First-principles data

formula; space group; system; method; remark; ordinary RH at 295 K (H ∥ a, low-field limit, negative if electron-like) [×10⁻¹⁰ m³/C]; normal Hall coefficient at 295 K (low field along b, negative for n-type conduction) [×10⁻¹⁰ m³/C]; ordinary Hall resistivity per unit field ρH/B at 295 K for weak B along c (negative for electron-like conduction) [×10⁻¹⁰ m³/C]; low-field ordinary Hall constant at 295 K, averaged over field directions (positive if hole-like) [×10⁻¹⁰ m³/C]
BaPdAs2; Cmcm, #63; relaxed using the r2SCAN functional, c the shortest axis and b the longest; r2SCAN + Boltzmann transport with a constant relaxation time; "this method missed its lab check on Hall coefficients for a constant mean free path; may not be converged; so anisotropic that a polycrystal's value can lie far from the mean"; -4.93; 1.11; 7.98; 1.39